Computed values

## monoclinic RhTi2Se6 (space group C2/m)
r2SCAN+rVV10 results
Drude plasma frequency: 2.19 eV
RMS Fermi velocity: 4.07 ×10⁵ m/s
ρλ: 47.4 ×10⁻¹⁶ Ω m²
min. plasma freq.: 0.60 eV
maximum Drude plasma frequency: 3.60 eV
product of resistivity and electron mean free path along the most favourable axis: 18.7 ×10⁻¹⁶ Ω m²

## monoclinic Hf3Mn2Si4 (space group C2/m)
r²SCAN results
C44: 97.9 GPa
C55: 77.9 GPa
C66: 122 GPa
C15: 1.8 GPa
C25: 14.3 GPa
C35: -16.4 GPa

## monoclinic Ge3Te4 (space group C2/m)
r2SCAN+rVV10 results
per-atom electron population of the occupied Ge(4s) states: 1.7
germanium 4s band centre (filled states only, Fermi level at zero): -7.78 eV
per-atom electron population of the occupied Ge(4p) states: 2.3
per-atom electron population of the occupied Te(5s) states: 1.8
tellurium 5s band centre (filled states only, Fermi level at zero): -11.10 eV
per-atom electron population of the occupied Te(5p) states: 4.1

## trigonal Sc2H2BrCl3 (space group P3m1)
r2SCAN+rVV10 results
per-atom electron population of the occupied Sc(3d) states: 1.7
per-atom electron population of the occupied H(1s) states: 1.2
DOS-weighted average of E − E_VBM over occupied H 1s states: -3.02 eV
per-atom electron population of the occupied Br(4p) states: 5.3
DOS-weighted average of E − E_VBM over occupied Br 4p states: -2.21 eV
per-atom electron population of the occupied Cl(3p) states: 5.4

## tetragonal Co2PdPt9 (space group P4/mmm)
r²SCAN results
net spin moment: 0.6 Bohr magnetons per atom

## orthorhombic RbMg3CdSb3 (space group Pmm2)
HSE06 results
calculated minimum direct band gap: 1.23 eV
calculated band gap with SOC: 1.03 eV
calculated direct gap Eg,dir with spin-orbit coupling included: 1.04 eV

## monoclinic CuV4O11 (space group Cm)
r²SCAN results
Cu magnetic moment: 0.66 μB

## V2P2O7 (space group C2/m)
r2SCAN+U results
E_f: -2.5 eV per atom